- delta-Pd₂Al₃ (#164): r²SCAN (remark: without LO-TO splitting) highest Γ-point phonon frequency 341 cm⁻¹
- orthorhombic BeGePAs (#24): optPBE-vdW directionally averaged hole effective mass (harmonic mean) 0.216 m₀, highest zone-center phonon frequency of the computed cell 553.1 cm⁻¹